Simulation summary

MS0 run on Na2BrI [R-3m, no. 166] finished: E_f = -1.61 eV per atom
DFT-HSE06 run on barium silicofluoride [R-3, no. 148] finished: E_f = -3.68 eV per atom [experiment: BaSiF6 (R-3m): formation enthalpy -2894 kJ/mol, or -3.749 eV/atom (298 K)]
DFT-PBEsol run on Cs2Se5 [C2/m] finished: E_f = -0.63 eV per atom
DFT-HSE06 run on Sr3Bi2 [P-3m1] (remark: doubtful: it includes the strain energy of another functional's geometry) finished: E_f = -1.03 eV per atom
DFT-r2SCAN run on BaCuSi [P63/mmc] finished: E_f = -0.30 eV per atom
DFT (LDA) run on Sn3Mg4 [Immm, no. 71] finished: E_f = -0.08 eV per atom
MACE-MPA-0 (machine-learned potential) run on RuLiSrBaO6 [F-43m, no. 216] finished: E_f = -2.01 eV per atom
DFT-HSE06 run on Zr4SnC2Se [P-6m2] finished: E_f = -1.16 eV per atom
PBEsol+D3 run on Sn2CaSrO6 [P4/mmm, no. 123] finished: E_f = -2.29 eV per atom
r2SCAN+rVV10 run on Ba3SeO6 [R-3] finished: E_f = -2.36 eV per atom
AM05 run on SnPbZnMgTe4 [P2/m, no. 10] (remark: doubtful: it includes the strain energy of another functional's geometry) finished: E_f = -0.37 eV per atom
DFT-PBEsol run on Ba2ZnPBi [Cmc21] finished: E_f = -0.81 eV per atom